Formula	Space group	Functional	Formation enthalpy [eV atom⁻¹]
hexagonal CsPbSb	P63mc	LAK	-0.47
hexagonal ZrRu6Si4	P-6m2	r2SCAN	-0.60